formula & symmetry & method & result \\
\hline
Ag$_{2}$GeLi & Fm$\bar{3}$m & DFT-r2SCAN & ε″ (interband, 3 eV) 13; ε″ (interband, 5 eV) 6.3 \\
Cs$_{2}$S$_{6}$Sm$_{2}$Zr & C2/m & r²SCAN+rVV10 shifted to the HSE06 gap & n(0) 2.23; high-frequency relative permittivity 4.98; refractive index at 589 nm 2.37; birefringence in the long-wavelength limit 0.141; birefringence at 589 nm 0.195; ν$_{d}$ 10 \\
Br$_{9}$Cs$_{3}$Cu$_{2}$Mn & P$\bar{3}$m1 & DFT-HSE06 & calculated bandgap 0.00 eV \\
CeAg2Rb3Cl9 & #164 & r²SCAN+rVV10 & energy above the convex hull 38 meV per atom; cohesive energy E$_{c}$ 3.55 eV per atom; ρ$_{calc}$ 3.49 g cm⁻³ \\